First-principles data

We ran PET-OMat-S (machine-learned potential) on PtPdAgGa in P4mm and found that its lowest optical phonon at the zone centre (negative if imaginary) is 75.06 cm⁻¹.
When MoS2Se6W3 in P3m1 (+0.75% biaxial strain parallel to (0001)) is calculated with HSE06+D3(BJ), the calculated band gap is 0.8 eV.
When Mg2CdZn2Se5 in R3m (+1% biaxial strain in the (0001) plane) is calculated with DFT (r2SCAN), the lattice constant a is 4.186 Å, the lattice constant c is 50.69 Å, the density is 4.448 g/cm³, the mean distance to the nearest neighbour is 2.522 Å, the shortest distance from Se to its first shell of neighbours is 2.451 Å and the longest distance from Se to its first shell of neighbours is 2.646 Å.
When Ga2InNaS4 in I4/m is calculated with DFT (PBEsol), the electron effective mass is 0.43 electron masses.